1. TiTa2W3 (space group P-3m1): PET-OMat-S (machine-learned potential) C44 59.42 GPa, Poisson's ratio (Voigt–Reuss–Hill average) 0.379, aggregate compressional wave velocity VP 4.316 km s⁻¹, polycrystalline transverse sound velocity 1.903 km s⁻¹, Debye characteristic temperature from elastic data 249.8 K
2. B7P2As3Sb2 (space group R3m): HSE computed direct gap Eg,dir 2.108 eV, hole effective mass (harmonic mean over directions) 0.297 m0
3. Ti3AuZn2 (space group P4mm): HSE electronic density of states near the Fermi level (within about 0.2 eV) 0.332 states/eV per atom
4. AuBiS2 (space group R-3m), +1.5% biaxial strain in the (0001) plane, other dimensions held: N12 wavenumber of the lowest-lying optical phonon at the Brillouin zone centre (negative if imaginary) 34.05 1/cm, orientationally averaged electronic relative permittivity εr,∞ 8.761, mean long-wavelength refractive index 2.960